Simulation summary

| formula | symmetry | case | theory | remark | defect formation energy [eV] |
|---|---|---|---|---|---|
| SnBiSbTe4 | - | neutral Te-on-Sb antisite in a sheet, 28-atom cell, from the pure elements | HSE | doubtful: it includes the strain energy of another functional's geometry | 1.15 |
| In4AlP2As3 | Cm | neutral Al-on-P antisite (next to 1 Al and 3 In), 30-atom cell, from the pure elements | r²SCAN+rVV10 | doubtful: it includes the strain energy of another functional's geometry | 3.20 |